Calculated properties

formula & symmetry & method & result \\
\hline
Hf$_2$Cu$_2$Al & P4/mbm, #127 & r2SCAN & absolute value of the nuclear quadrupole coupling constant of copper 11.1 MHz; highest NQR transition frequency for Cu 5.64 MHz; principal EFG component V$_{zz}$ at the Al site 1.85 ×10²¹ V/m²; Al quadrupolar asymmetry parameter η$_Q$ 0.00; absolute value of the nuclear quadrupole coupling constant of aluminum 6.57 MHz; highest NQR transition frequency for Al 1.97 MHz \\
MnSb$_2$O$_6$ (manganese antimonate) & P321, #150 & r2SCAN+U & Mn 3d orbital occupancy per atom 5.1; manganese 3d band centre (filled states only, valence band top at zero) -2.06 eV; Sb 5s orbital occupancy per atom 0.7; antimony 5s band centre (filled states only, valence band top at zero) -9.33 eV; Sb 5p orbital occupancy per atom 1.1; antimony 5p band centre (filled states only, valence band top at zero) -5.89 eV \\
BaVSe$_3$ & Cmc2$_1$, #36 & HSE06 & calculated minimum direct band gap 0.25 eV \\
YSb$_3$O$_9$ & Cmcm, #63 & r2SCAN & principal EFG component V$_{zz}$ at the Y site -16.3 ×10²¹ V/m²; Y quadrupolar asymmetry parameter η$_Q$ 0.82 \\